Computed values

At the r2SCAN level, Ag-doped Σ3 (111)[1-10] symmetric tilt grain boundary in bcc W (substituting on the most compressed W site, one solute atom per 0.70 nm²) (remark: this method missed its lab check) shows a segregation energy from a substitutional site in bulk W (negative if bound) of -0.90 eV.